First-principles data

Calculations on a B atom (bonded to 4 H and B; 2.9 Å above the adsorbate-free surface's top heavy atom) of intact adsorbed B2H6 on adsorbate-free β-Si3N4(0001) (at a coverage of 0.67/nm²) with PBEsol ΔSCF on r2SCAN+rVV10 geometries (remark: its lab check passed, but had no case like this; the surface is metastable, as it has a lower form; at best metastable, as a reacted form is lower) yield a B 1s BE (vs. E_vac of the adsorbate-free surface, one-point calibration to experiment) of 196.15 eV.